Formula	Space group	Case	Method	Remark	Result
aqueous reaction of Cl₂ with Ge(GeH₃)(OH)₂-GeH₃ (a model cluster for germanium) that oxidizes the Ge–Ge bond	-	3 further explicit waters, etchant at 1 mol/L, one-step oxidation	PBE0-D3(BJ)/SMD//B3LYP-D4	this method missed its lab check	free energy of the pre-reaction complex with respect to the isolated reactants at 25 °C 13.4 kJ/mol; Gibbs energy of the transition state relative to the separated reactants (2 Ge-Cl bonds form, Ge-Ge breaks and Cl-Cl breaks, 25 °C) 59.2 kJ/mol; relative free energy of the product complex (PC) at 25 °C, with the sum of the isolated reactants set to zero -288.8 kJ/mol
RuAl	Pm3̄m	aluminum vacancy defect	r²SCAN + dilute-defect thermodynamics with r²SCAN vibrations	this method missed its lab check on diffusion in compounds; uses lower magnetic states in which it wasn't relaxed	log10 ceq (per lattice site) at 400 °C, stoichiometric composition -23.6; log₁₀ of the thermal-equilibrium defect concentration per lattice site at 400 °C for an 0.2 at.% Al excess -25.5; log₁₀ of the thermal-equilibrium defect concentration per lattice site at 400 °C for an 0.2 at.% Ru excess -21.6
gas-phase dissociative ionization e⁻ + EtNH2 → NHEt + H⁺ + 2 e⁻	-	parent molecule: ethylamine	r²SCAN-D4//ωB97X-D3(BJ)	-	thermochemical reaction threshold ΔE(0 K) 17.58 eV
isolated Ca⁰–Pd⁰ atom pair	-	lowest electronic state found	scalar-relativistic r²SCAN	-	highest occupied molecular orbital energy at a separation of 1.2 Å -3.45 eV; highest occupied molecular orbital energy at a separation of 1.3 Å -3.41 eV; highest occupied molecular orbital energy at a separation of 1.4 Å -3.45 eV; highest occupied molecular orbital energy at a separation of 1.5 Å -3.52 eV; highest occupied molecular orbital energy at a separation of 1.6 Å -3.62 eV; highest occupied molecular orbital energy at a separation of 1.8 Å -3.81 eV
amorphous SiO₂ surface bearing 4.1 OH groups per nm²	-	inhibitor layer of octylphosphonic acid (bound by OctPO3H2 + OH* → PC8H18O3* + H2O), 1.45 nm² cell, 0.7 molecules per nm²	r²SCAN+rVV10	one patch of a glass that a learned potential made; the slab has a lower form	⟨d(O–Si)⟩ for bonds to the surface 1.64 Å; mean Bader charge summed over the atoms of a molecule's largest adsorbed fragment -0.82 e; μ_cell(inhibited) − μ_cell(uninhibited), positive for the positive end outward 0.20 e Å
aqueous [ZrF2(H2O)6]²⁺	-	dodecahedral, singlet	B3LYP-D4/C-PCM with no outer waters	-	d(O–H) of the most positively charged hydrogen 0.972 Å; ZPE 404.5 kJ/mol; coordination number of the Zr center 8
reaction CH₃CNC* + O* → CH₂CNC* + OH* on the Ru(0001) surface	-	-	harmonic transition-state theory on RPBE//rev-vdW-DF2	-	log10 of the forward rate constant in s⁻¹ at 200 °C, per site at unit coverages -2.0; log10 of the forward rate constant in s⁻¹ at 300 °C, per site at unit coverages 0.5; log10 of the forward rate constant in s⁻¹ at 400 °C, per site at unit coverages 2.3; lg(k_rev/s⁻¹) at 300 °C, site-normalised, unit coverages 5.3
otherwise H-covered Si(110)	-	reaction PH2C(CH3)3(g) → PHC(CH3)3* + H* (dissociative adsorption) at two bonded surface atoms (bare Si and bare Si), 1.25 nm² cell	transition-state theory on HSE06-D3(BJ)//r²SCAN+rVV10	r2SCAN+rVV10 missed its lab check on barriers	log10(k/s⁻¹) from the adsorbed state at 400 °C 7.3; log10(k/s⁻¹) from the adsorbed state at 600 °C 8.7; log10(k/s⁻¹) from the adsorbed state at 800 °C 9.5; log10(k/s⁻¹) from the adsorbed state at 1000 °C 10.1